Relaxed structures from a DFT study of the aqueous equilibrium [Te(C4H3O6)(OH)4]⁻ ⇌ [Te(C4H2O6)(OH)4]²⁻ + H⁺; ligand, in any protonation state: L-tartrate

They can include metastable forms and fragments. Learned potentials proposed many of the starting structures.

A dissolved species (4 C, 7 H, 10 O and 1 Te atoms, charge -1, singlet), relaxed in B3LYP-D4 in a continuum of water:
22
pbc="F F F"
Te -1.448 -0.158 -0.095
O 0.961 2.701 -0.144
C 1.84 1.753 -0.408
O 3.035 1.999 -0.425
C 1.351 0.323 -0.679
O 0.097 0.283 -1.31
C 1.314 -0.512 0.659
O 0.034 -0.412 1.237
C 1.747 -1.977 0.384
O 2.978 -2.175 0.316
O 0.845 -2.853 0.235
H 2.095 -0.132 -1.347
H 2.037 -0.073 1.362
O -1.515 1.816 0.247
O -1.493 -2.046 -0.538
O -2.688 0.083 -1.58
O -2.782 -0.321 1.326
H 0.015 2.385 -0.051
H -1.846 2.009 1.144
H -0.606 -2.435 -0.211
H -2.994 1.009 -1.603
H -2.977 -1.264 1.481

A dissolved species (4 C, 7 H, 10 O and 1 Te atoms, charge -1, singlet), relaxed in B3LYP-D4 in a continuum of water:
22
pbc="F F F"
Te 0.984 0.72 0.875
O 0.947 0.715 -2.662
C -0.24 0.171 -2.577
O -0.828 -0.244 -3.568
C -0.918 0.042 -1.197
O -0.617 1.092 -0.324
C -0.535 -1.336 -0.527
O 0.593 -1.184 0.287
C -1.745 -1.902 0.234
O -2.567 -2.59 -0.349
O -1.877 -1.627 1.516
H -2 0.042 -1.392
H -0.312 -2.061 -1.324
O -0.275 0.282 2.385
O 2.333 0.029 2.127
O 2.192 1.102 -0.511
O 0.88 2.549 1.598
H 1.442 0.917 -1.753
H -1.215 -0.956 1.87
H -0.818 1.061 2.605
H 3.2 0.032 1.68
H 1.375 3.147 1.008

A dissolved species (4 C, 5 H, 9 O and 1 Te atoms, charge -1, singlet), relaxed in B3LYP-D4 in a continuum of water:
19
pbc="F F F"
Te 1.301 -0.387 -0.662
O 0.239 -2.226 -0.23
C -1.021 -1.99 0.037
O -1.818 -2.847 0.388
C -1.365 -0.496 -0.088
O -0.618 0.03 -1.159
C -0.856 0.212 1.201
O 0.551 0.177 1.179
C -1.367 1.655 1.252
O -0.429 2.588 1.222
O -2.548 1.93 1.325
H -2.438 -0.335 -0.247
H -1.24 -0.311 2.093
O 1.727 1.485 -1.103
O 2.901 -0.998 0.002
O 1.454 -1.002 -2.531
H 0.446 2.144 1.159
H 2.696 1.59 -1.127
H 2.388 -1.217 -2.71

A dissolved species (4 C, 7 H, 10 O and 1 Te atoms, charge -1, singlet), relaxed in B3LYP-D4 in a continuum of water:
22
pbc="F F F"
Te -0.797 -0.044 -1.329
O 0.619 -2.415 1.121
C 0.961 -1.303 1.769
O 1.865 -1.247 2.577
C 0.107 -0.081 1.421
O -1.02 -0.393 0.652
C 0.974 1.01 0.693
O 0.919 0.793 -0.697
C 0.509 2.43 1.113
O 0.921 2.827 2.224
O -0.248 3.073 0.328
H -0.223 0.336 2.385
H 2.019 0.891 1.012
O -2.558 -0.828 -1.662
O -0.352 0.364 -3.19
O 0.065 -1.8 -1.65
O -1.748 1.648 -1.261
H 1.2 -3.154 1.388
H -2.452 -1.781 -1.84
H 0.174 -0.365 -3.567
H 0.248 -2.237 -0.793
H -1.184 2.274 -0.693

A dissolved species (4 C, 7 H, 10 O and 1 Te atoms, charge -1, singlet), relaxed in B3LYP-D4 in a continuum of water:
22
pbc="F F F"
Te 0.318 -0.84 -1.63
O -1.144 -0.149 3.617
C -0.491 -0.369 2.572
O -0.419 -1.478 1.97
C 0.31 0.832 2.01
O 0.015 1.991 2.757
C 0.097 1.12 0.498
O 1.048 0.42 -0.282
C -1.338 0.836 0.044
O -1.469 -0.038 -0.931
O -2.297 1.381 0.564
H 1.38 0.577 2.107
H 0.257 2.202 0.354
O -0.703 -1.943 -2.866
O 2.102 -1.459 -2.101
O 0.34 0.54 -3.044
O 0.195 -2.305 -0.386
H -0.589 1.682 3.464
H -0.812 -1.479 -3.718
H 2.446 -0.937 -2.851
H 0.745 1.357 -2.698
H 0.008 -1.94 0.55

A dissolved species (4 C, 7 H, 10 O and 1 Te atoms, charge -1, singlet), relaxed in B3LYP-D4 in a continuum of water:
22
pbc="F F F"
Te -0.579 -1.278 1.038
O 0.602 0.226 1.978
C 0.725 1.325 1.284
O 1.402 2.276 1.646
C -0.037 1.347 -0.053
O -0.975 0.296 -0.141
C 0.959 1.325 -1.231
O 1.859 0.243 -1.229
C 0.178 1.38 -2.554
O 0.523 0.454 -3.436
O -0.672 2.214 -2.799
H -0.583 2.303 -0.088
H 1.54 2.261 -1.187
O -2.073 -0.579 2.145
O -0.24 -2.457 2.586
O 0.87 -1.865 0.03
O -1.854 -2.406 0.063
H 1.465 -0.582 -0.809
H 1.237 -0.089 -3.03
H -2.15 -1.119 2.953
H 0.555 -2.992 2.405
H -2.749 -2.283 0.43

A dissolved species (4 C, 7 H, 10 O and 1 Te atoms, charge -1, singlet), relaxed in B3LYP-D4 in a continuum of water:
22
pbc="F F F"
Te 0.287 -0.764 -1.615
O -0.48 -1.466 1.969
C -0.48 -0.375 2.607
O -1.108 -0.151 3.666
C 0.382 0.796 2.071
O 0.162 1.947 2.854
C 0.17 1.14 0.57
O 1.08 0.423 -0.241
C -1.279 0.932 0.122
O -1.453 0.093 -0.877
O -2.21 1.502 0.665
H 1.437 0.477 2.147
H 0.377 2.217 0.457
O -0.805 -1.836 -2.829
O 2.031 -1.441 -2.15
O 0.359 0.767 -2.865
O 0.154 -2.253 -0.397
H -0.449 1.652 3.562
H -1.064 -1.323 -3.618
H 2.405 -0.892 -2.865
H 0.521 0.461 -3.778
H -0.038 -1.906 0.544

A dissolved species (4 C, 7 H, 10 O and 1 Te atoms, charge -1, singlet), relaxed in B3LYP-D4 in a continuum of water:
22
pbc="F F F"
Te 0.545 1.187 1.243
O 0.388 -3.21 -2.06
C 0.242 -2.429 -1.093
O 1.082 -2.238 -0.169
C -1.107 -1.67 -1.036
O -1.846 -1.924 -2.21
C -0.996 -0.136 -0.812
O -1.006 0.158 0.573
C 0.217 0.476 -1.524
O 1.056 1.145 -0.758
O 0.394 0.345 -2.722
H -1.651 -2.05 -0.153
H -1.886 0.321 -1.274
O -0.321 2.897 0.751
O 2.183 2.146 1.692
O 1.575 -0.413 1.58
O -0.307 1.161 2.996
H -1.304 -2.57 -2.708
H 0.261 1.619 3.645
H 1.309 -1.135 0.909
H -0.852 3.212 1.507
H 2.023 3.106 1.621

A dissolved species with 12 outer waters (4 C, 31 H, 22 O and 1 Te atoms, charge -1, singlet), relaxed in B3LYP-D4 in a continuum of water:
58
pbc="F F F"
Te -0.038 -0.386 -0.791
O -1.09 0.702 4.579
C -0.579 0.34 3.493
O -0.795 -0.76 2.914
C 0.423 1.33 2.861
O 0.387 2.558 3.558
C 0.242 1.574 1.341
O 0.974 0.605 0.615
C -1.23 1.624 0.918
O -1.574 0.812 -0.062
O -2.029 2.371 1.453
H 1.422 0.871 2.962
H 0.655 2.572 1.12
O -1.289 -1.266 -1.977
O 1.532 -1.409 -1.265
O 0.262 1.065 -2.061
O -0.527 -1.743 0.514
H -0.214 2.406 4.316
H -1.076 -1.085 -2.945
H 1.718 -1.342 -2.255
H 1.243 1.174 -2.308
H -0.579 -1.334 1.438
O 2.761 1.332 -2.771
H 2.81 0.467 -3.222
H 3.206 1.213 -1.894
O 3.643 1.112 -0.182
H 2.721 1.076 0.148
H 3.947 0.186 -0.053
O 3.893 -1.653 0.178
H 4.498 -2.178 -0.367
H 3.038 -1.668 -0.305
O 0.434 -3.173 3.783
H -0.024 -2.332 3.585
H 0.694 -3.508 2.898
O -0.747 -0.759 -4.523
H -1.146 0.152 -4.526
H -1.233 -1.281 -5.18
O 1.93 -1.159 -3.87
H 2.28 -1.938 -4.329
H 1.018 -1.024 -4.22
O -3.667 1.447 -2.061
H -3.028 1.47 -1.326
H -3.953 0.505 -2.064
O -2.575 -1.195 5.913
H -2.051 -0.509 5.432
H -2.815 -0.776 6.753
O -4.056 -1.302 -1.792
H -3.076 -1.382 -1.811
H -4.364 -1.827 -2.545
O -1.632 1.731 -3.964
H -2.445 1.642 -3.412
H -0.917 1.649 -3.295
O -0.019 5.079 2.403
H 0.762 5.589 2.664
H 0.127 4.188 2.789
O 1.059 -3.94 1.116
H 0.533 -3.186 0.768
H 0.556 -4.729 0.863

A dissolved species with 12 outer waters (4 C, 31 H, 22 O and 1 Te atoms, charge -1, singlet), relaxed in B3LYP-D4 in a continuum of water:
58
pbc="F F F"
Te -0.351 -0.244 -1.034
O 1.556 2.825 -1.865
C 2.591 2.112 -1.5
O 3.694 2.633 -1.371
C 2.422 0.61 -1.225
O 1.403 0.034 -1.996
C 2.152 0.361 0.305
O 0.766 0.384 0.532
C 2.821 -0.953 0.787
O 4.063 -0.943 0.897
O 2.071 -1.947 1.041
H 3.378 0.138 -1.49
H 2.606 1.183 0.878
O -0.74 1.632 -1.566
O 0.065 -2.117 -0.65
O -1.145 -0.932 -2.668
O -1.957 -0.227 0.037
H 0.668 2.34 -1.819
H -1.318 2.154 -0.921
H 0.79 -2.131 0.047
H -1.435 -0.19 -3.278
H -2.044 -1.034 0.663
O 0.044 -1.905 3.049
H 0.748 -1.949 2.369
H -0.038 -0.94 3.231
O -1.795 1.21 -4.137
H -1.554 1.726 -3.341
H -2.749 1.346 -4.249
O -0.088 0.89 3.146
H -1.017 1.158 2.965
H 0.284 0.809 2.243
O -2.317 -2.146 1.732
H -1.456 -2.158 2.23
H -2.309 -2.935 1.137
O -4.232 -0.572 3.016
H -3.649 -1.224 2.564
H -5.1 -0.679 2.598
O -2.189 3.228 -0.043
H -2.519 2.779 0.767
H -2.986 3.491 -0.53
O -2.019 -3.96 -0.311
H -1.201 -3.438 -0.458
H -2.637 -3.566 -0.969
O -3.437 -2.518 -2.247
H -2.67 -1.922 -2.393
H -4.113 -1.951 -1.844
O -2.604 1.493 2.078
H -2.293 0.927 1.336
H -3.311 0.939 2.483
O 3.201 -4.359 1.705
H 2.438 -4.933 1.868
H 2.807 -3.483 1.47
O 3.956 5.411 -1.747
H 3.089 5.734 -2.034
H 3.828 4.445 -1.629
O 5.667 1.195 0.139
H 5.067 1.726 -0.421
H 5.101 0.442 0.426

A dissolved species (4 C, 6 H, 10 O and 1 Te atoms, charge -2, singlet), relaxed in B3LYP-D4 in a continuum of water:
21
pbc="F F F"
Te 0.853 -0.804 -0.89
O 1.077 -0.355 2.655
C -0.031 0.252 2.559
O -0.529 0.998 3.432
C -0.856 0.092 1.258
O -0.537 -1.082 0.541
C -0.659 1.336 0.322
O 0.483 1.135 -0.484
C -1.943 1.609 -0.501
O -2.862 2.206 0.104
O -1.991 1.209 -1.703
H -1.918 0.039 1.539
H -0.474 2.216 0.955
O 2.305 -0.929 0.418
O 2.283 -0.301 -2.137
O 0.936 -2.737 -1.222
O -0.465 -0.809 -2.336
H -1.066 -0.006 -2.17
H 1.881 -0.767 1.325
H 1.899 -0.173 -3.023
H 1.614 -3.129 -0.641

A dissolved species (4 C, 6 H, 10 O and 1 Te atoms, charge -2, singlet), relaxed in B3LYP-D4 in a continuum of water:
21
pbc="F F F"
Te 1.068 -0.714 -1.077
O -2.503 -1.387 -1.043
C -2.606 -0.395 -0.265
O -3.61 -0.107 0.426
C -1.391 0.558 -0.117
O -0.528 0.54 -1.218
C -0.583 0.186 1.191
O 0.456 -0.692 0.886
C -0.109 1.467 1.892
O -0.833 2.025 2.704
O 1.075 1.957 1.593
H -1.785 1.579 0.002
H -1.277 -0.301 1.892
O 2.426 -2.022 -0.473
O -0.046 -2.308 -1.403
O 2.287 0.772 -0.351
O 1.61 -0.424 -2.823
H -1.005 -2.012 -1.332
H 3.239 -1.54 -0.24
H 2.555 1.349 -1.088
H 1.559 1.469 0.843

A dissolved species (4 C, 6 H, 10 O and 1 Te atoms, charge -2, singlet), relaxed in B3LYP-D4 in a continuum of water:
21
pbc="F F F"
Te 0.853 -0.827 -0.879
O 1.298 -0.318 2.635
C 0.186 0.288 2.601
O -0.258 1.044 3.495
C -0.718 0.114 1.354
O -0.451 -1.073 0.638
C -0.572 1.343 0.389
O 0.517 1.12 -0.483
C -1.904 1.61 -0.356
O -2.779 2.224 0.296
O -2.032 1.191 -1.545
H -1.761 0.072 1.701
H -0.343 2.231 0.995
O 2.373 -0.941 0.336
O 2.205 -0.359 -2.223
O 0.997 -2.771 -1.102
O -0.553 -0.835 -2.25
H -1.142 -0.03 -2.055
H 2.006 -0.754 1.264
H 1.765 -0.256 -3.086
H 0.312 -3.073 -1.726

A dissolved species (4 C, 6 H, 10 O and 1 Te atoms, charge -2, singlet), relaxed in B3LYP-D4 in a continuum of water:
21
pbc="F F F"
Te 0.85 -0.796 -0.907
O 1.095 -0.381 2.639
C -0.021 0.213 2.562
O -0.525 0.933 3.453
C -0.85 0.074 1.259
O -0.536 -1.09 0.525
C -0.649 1.333 0.343
O 0.489 1.138 -0.471
C -1.936 1.623 -0.47
O -2.845 2.223 0.145
O -1.997 1.232 -1.674
H -1.911 0.021 1.541
H -0.457 2.201 0.988
O 2.303 -0.949 0.394
O 2.187 -0.278 -2.248
O 1.018 -2.733 -1.18
O -0.471 -0.767 -2.35
H -1.08 0.025 -2.163
H 1.889 -0.778 1.305
H 3.063 -0.229 -1.825
H 0.387 -3.014 -1.866

A dissolved species with 12 outer waters (4 C, 30 H, 22 O and 1 Te atoms, charge -2, singlet), relaxed in B3LYP-D4 in a continuum of water:
57
pbc="F F F"
Te 0.746 0.385 -1.398
O 1.909 0.564 2.022
C 0.839 1.206 2.213
O 0.621 1.971 3.187
C -0.312 1.058 1.191
O -0.137 -0.053 0.345
C -0.47 2.356 0.321
O 0.381 2.272 -0.799
C -1.952 2.572 -0.065
O -2.7 3.038 0.825
O -2.323 2.259 -1.236
H -1.242 0.907 1.758
H -0.15 3.217 0.925
O 2.523 0.369 -0.565
O 1.694 1.055 -2.974
O 0.978 -1.504 -1.798
O -0.976 0.317 -2.37
H -1.53 1.094 -2.041
H 2.383 0.393 0.429
H 1.053 1.209 -3.693
H 0.478 -1.769 -2.62
O -4.995 2.318 -1.821
H -4.03 2.305 -1.602
H -5.06 1.855 -2.669
O 1.428 -2.266 2.044
H 1.597 -1.303 1.993
H 1.849 -2.638 1.234
O 2.67 2.362 4.959
H 1.952 2.193 4.3
H 3.401 1.798 4.668
O -2.456 -1.83 -0.958
H -2.271 -2.627 -1.507
H -1.977 -1.109 -1.41
O -1.687 -4.066 -2.47
H -1.21 -3.485 -3.096
H -1.005 -4.391 -1.836
O 4.567 -1.522 -0.751
H 3.864 -0.833 -0.783
H 4.944 -1.534 -1.643
O -0.645 6.093 3.124
H -1.015 5.178 3.219
H -0.824 6.52 3.975
O -1.141 -3.037 1.246
H -1.52 -2.465 0.542
H -0.295 -2.617 1.528
O -1.647 3.551 3.318
H -0.852 2.967 3.314
H -2.062 3.38 2.437
O 0.007 -4.921 -0.425
H 0.928 -4.605 -0.471
H -0.418 -4.308 0.225
O 2.425 -3.282 -0.345
H 1.868 -2.667 -0.876
H 3.321 -2.892 -0.452
O -0.507 -1.99 -3.984
H -0.066 -1.914 -4.845
H -0.953 -1.135 -3.834
